{"compound": "MgSiO3", "space_group": "Ibam", "method": "MACE-MPA-0 (machine-learned potential)", "bulk modulus K [GPa]": 124, "expt.": "MgSiO3 (perovskite, Pnma): bulk modulus 247 GPa"}
{"compound": "Ba2CaSb2", "space_group": "P-3m1, trigonal", "method": "vdW-DF-cx", "bulk modulus K [GPa]": 30}
{"compound": "CGe4Si", "space_group": "P3m1", "method": "GFN1-xTB (tight binding)", "bulk modulus K [GPa]": 90}
{"compound": "Sr2Ir3Rh", "space_group": "R-3m", "method": "PBEsol", "bulk modulus K [GPa]": 156}
{"compound": "BaMg2Ag4", "space_group": "I4/mmm, tetragonal", "method": "PET-OMAD-S (machine-learned potential)", "bulk modulus K [GPa]": 52}
{"compound": "Zr2Sn", "space_group": "I4/mmm, tetragonal", "method": "PET-OMAD-S (machine-learned potential)", "bulk modulus K [GPa]": 102}
{"compound": "Au4Ge4Bi3Sb", "space_group": "P3m1", "method": "PBEsol", "bulk modulus K [GPa]": 66}
{"compound": "Cs3RbAu2HCl", "space_group": "Pm, monoclinic", "method": "PBEsol", "bulk modulus K [GPa]": 11}
{"compound": "PtAl7", "space_group": "C2/m, monoclinic", "method": "PET-OMat-S (machine-learned potential)", "bulk modulus K [GPa]": 88}
{"compound": "Ni4Sn5Ge3", "space_group": "P-43m", "method": "HSE06", "bulk modulus K [GPa]": 104}
{"compound": "MgZnGeS4", "space_group": "I-4, tetragonal", "method": "PET-OMat-S+D3(BJ) (machine-learned potential)", "bulk modulus K [GPa]": 44}
{"compound": "Ta4CuGa", "space_group": "I422, tetragonal", "method": "MACE-MPA-0 (machine-learned potential)", "bulk modulus K [GPa]": 184}